First-principles data

Q: What does AMSET without the carriers' screening of phonons (r²SCAN's bands fitted to HSE06's, with spin-orbit coupling) give for Na2UTeO7 (Ama2)?
A: The share of polar phonons in the pure crystal's scattering of electrons at 900 K is 63 %, the ratio of the best axis's peak power factor with electrons at 900 K by AMSET to the worst axis's at that doping is 2.4, the peak power factor with electrons at 900 K by AMSET along the best axis is 0.2 μW/(cm K²), the conductivity with 10¹⁹ electrons per cm³ at 900 K by AMSET is 0.00 S/cm and the mobility with 10¹⁹ electrons per cm³ at 900 K by AMSET is 0.0 cm²/(V s).

Task: estimate the HSE06 result for Cu2GaS3 (Cc).
Answer: largest atomic moment 0.22 μB and magnetisation 0.09 T